Calculated properties

FeNiSi2 (P2_1) | DFT-PBE | volume per atom 11.1 Å³/atom
Fe2P-type Pd2Ge(10-10) surface, film thickness 11.6 Å | DFT-PBEsol | workfunction 4.80 eV
Ta3Ge4Si2(001) surface (C2), film thickness 20.0 Å | DFT (LDA) | D(E) averaged from about 0.2 eV below to about 0.2 eV above EF 0.540 states/eV per atom
ordered Sn0.375Si0.125Ge0.5 (P3m1), neutral Sn self-interstitial, 32-atom simulation cell | DFT-PBE | largest host-atom relaxation distance 2.034 Å
Ti4Ni4SnGeSi2 (Pm) | DFT-r2SCAN (remark: doubtful: it includes the strain energy of another functional's geometry) | ΔE_mix vs. Pmn21 Ti2Ni2GeSi and Pmn21 Ti2Ni2SnSi 12.70 meV/atom
GaAlO3 (R-3), substitutional Si on the Al site, substitution level 1/8 | DFT-PBE | substitution energy 3.29 eV
Ca3Hg3As2P (P3), Ge substituting for As (next to 6 Ca and 3 Hg), 1 in 6 | DFT-PBE | D(E) averaged from about 0.4 eV below to about 0.4 eV above EF 0.348 states/eV per atom
BaSrPbHfO6 (F-43m) | WC (remark: doubtful: it includes the strain energy of another functional's geometry) | ΔE_mix vs. Fm-3m Ba2PbHfO6 and Fm-3m Sr2PbHfO6 2.441 meV/atom